the reaction MoH2(EtCp)2* + H* → MoH2(EtCp)* + EtCpH* on Mo(110) (EtCpH: 1-ethylcyclopentadiene) was studied in RPBE//rev-vdW-DF2 (remark: this method puts whole depositions too far uphill), where its ΔE_rxn (species adsorbed separately) equals 0.12 eV.
Within r²SCAN+rVV10//rev-vdW-DF2, the reaction Si(CH3)2(OC(CH3)(CHC(CH3)(O)))* → acac* + Si(CH3)2* on Ru(0001) (acac: acetylacetonate) (remark: not checked against measurements) is found to have a ΔE_rxn (species adsorbed separately) of 0.05 eV.
the reaction Ni(CH2CHCH2)(Cp)* → Ni(cyclo[CCHCHCHCH])(CH2CHCH2)* + H* on Ni(111) was studied in rev-vdW-DF2 (remark: this method puts whole depositions too far uphill), where its ΔE_rxn (species adsorbed separately) equals -1.73 eV.
Within HSE06-D3(BJ)//r²SCAN+rVV10, the reaction MoF6 → MoF5* + F* at a full inhibitor layer of trimethoxy(propyl)silane (bound by Si(nPr)(OMe)3 + H* → SiC5H13O2* + CH4O; 2.8 per nm²), less one molecule per cell, on amorphous SiO₂ surface with an OH density of 4.1 nm⁻² (1.45 nm² cell) (remark: not checked against measurements; a product has no bond to the surface, and might desorb; one patch of a glass that a learned potential made; the slab has a lower form) is found to have a reaction energy from the separated reactants to the adsorbed products of -1.30 eV.
Within optB88-vdW//rev-vdW-DF2, the reaction cyclo[C(CH3)(O)CHCHCHCH]* → (MeCp)* + O* on Rh(111) (remark: not checked against measurements) is found to have a ΔE_rxn (species adsorbed separately) of -0.92 eV.
The reaction O-[C3H7Cl2Si]* + MoO2Cl2 → O-MoOCl2(O[C3H7Cl2Si])* at a full inhibitor layer of trichloro(propyl)silane (bound by Si(nPr)Cl3 + H* → SiC3H7Cl2* + HCl; 2.7 per nm²), less one molecule per cell, on amorphous Al2O3 with 7.2 OH per nm² (1.11 nm² cell) was studied in optB88-vdW//r²SCAN+rVV10 (remark: not checked against measurements; one patch of a glass that a learned potential made; the slab has a lower form), where its reaction energy from the separated reactants to the adsorbed products equals -0.95 eV.
Within r²SCAN+rVV10, the reaction Ge-H* + PCl3 → Ge-Cl* + PHCl2 on hydrogen-passivated Si₀.₅Ge₀.₅(100)-(2×1) surface with a single H on every dimer atom (1.22 nm² cell) (remark: not checked against measurements; one random arrangement of the alloy) is found to have a reaction energy from the separated reactants to the adsorbed products of -0.70 eV, a reaction energy from the separated reactants to the separated products of -0.41 eV and a product desorption energy of 0.29 eV.
Within RPBE//rev-vdW-DF2, IrF₅* dissociation to IrF₄* + F* at the (211) surface of iridium (remark: this method puts whole depositions too far uphill) is found to have a ΔE_rxn (species adsorbed separately) of -1.20 eV.